{"compound": "AgVF6", "space_group": "No. 148", "system": "neutral point defect v_Ag, 32 atoms per supercell, pure elements as reference", "method": "HSE06", "remark": "doubtful: it includes the strain energy of another functional's geometry", "formation energy [eV]": 2.5}
{"compound": "IrCuB", "space_group": "No. 43", "system": "neutral point defect Cu_i, 24 atoms per supercell, pure elements as reference", "method": "PBEsol", "formation energy [eV]": 1.3}